[HISS] Zn3Al5 (R-3m): theoretical band gap = 0.00 eV
[WC] HfSnSe2Te2 (100) surface (C2/m), 18.6 Å thick film: theoretical band gap = 0.00 eV
[DFT-PBEsol] Y3PtIn5 (P-62m), (10-10) surface, 6.4 Å film: theoretical band gap = 0.00 eV
[HISS] FeBi2F8 (100) surface (C2/m), 9.3 Å thick film: theoretical band gap = 3.20 eV
[TPSS] HfTiS2Se2 (P2/m): theoretical band gap = 0.00 eV
[DFT-r2SCAN] ordered ZnS0.5Te0.5 (11-20) surface (R3m), 8.1 Å thick film: theoretical band gap = 2.33 eV; vs experiment: bulk ZnS0.5Te0.5 (alloy): band gap 2.36 eV
[HISS] Ag3Hg2In3Te4Se4 (P2): theoretical band gap = 1.01 eV
[DFT-r2SCAN] Ta2WMo2 (010) surface (Fmm2), 9.1 Å thick film: theoretical band gap = 0.00 eV
[AM05] Sc3AsSe (P21/m): theoretical band gap = 0.00 eV
[HISS] bcc gold (311) surface, 3.4 Å thick film: theoretical band gap = 0.00 eV; vs experiment: bulk Au (Fm-3m): band gap 0 eV (a metal, no gap)
[TM] Ca3Mg3In2 (P-62m): theoretical band gap = 0.00 eV
[DFT-PBEsol] Nb3Cd2 (Fmmm): theoretical band gap = 0.00 eV
[DFT-HSE06] PdTl2Br4Cl2 (I4/mmm): theoretical band gap = 1.51 eV
[DFT-HSE06] Nb2SbO7F (Cmmm): theoretical band gap = 3.20 eV
[DFT-HSE06] TaNbSn (I4mm): theoretical band gap = 0.00 eV
[rMS-RPBEl] Ti5CN4 (110) surface (I4/mmm), 8.4 Å thick film: theoretical band gap = 0.00 eV
[HSE12] LaYBC2 (100) surface (I4mm), 9.4 Å thick film: theoretical band gap = 0.00 eV
[vdW-DF] RhCo2Al4 (R-3m): theoretical band gap = 0.00 eV
[DFT-PBEsol] VPtGa (110) surface (I4mm), 7.8 Å thick film: theoretical band gap = 0.00 eV
[DFT-r2SCAN] MgPd2 (001) surface (Pnma), 16.2 Å thick film: theoretical band gap = 0.00 eV
[HSEsol] NaAcPb2S4 (100) surface (I4/mmm), 5.9 Å thick film: theoretical band gap = 2.60 eV
[DFT-HSE06] CPb3 (Pmmn): theoretical band gap = 0.00 eV
[rVV10] ordered SnTe0.25S1.75 (P3m1), two-dimensional (2D) nanosheet, 1-layer slab: theoretical band gap = 0.70 eV
[N12] Hf5Ru6Sn (001) surface (Immm), 20.4 Å thick film: theoretical band gap = 0.00 eV